one-shot HSE06 on r2SCAN+rVV10 orbitals and geometries run on T-phase (P42/nmc) HfO2 (110) film with 12 layers of metal ions and vacuum on both sides, indices based on a 3.6 × 3.6 × 5.2 Å unit cell, bare surfaces (remark: this method missed its lab check; it may have no barrier to the lower form; only metastable; the k-mesh can miss a band edge) finished: IE from the bulk valence band edge (two-face mean) = 8.95 eV
HSE06 on r2SCAN+rVV10 geometries run on unsupported 3-cation-layer ZrO2 (-111) slab cleaved from the monoclinic P21/c phase, clean slab (remark: this method missed its lab check; the k-mesh can miss a band edge) finished: IE from the bulk valence band edge (two-face mean) = 7.84 eV